First-principles data

Compound	Symmetry	Theory	Formation energy per atom [eV/atom]
Mn2TaSi	Fm-3m	r2SCAN+rVV10	-0.3
tantalum silicide Ta20Si13	C2/c	GGA-PBEsol	-0.6
CuReO4	P-43m	r2SCAN+U+rVV10	-1.5
intermetallic Cu9Pb2Sn8	P-3m1	r²SCAN	0.0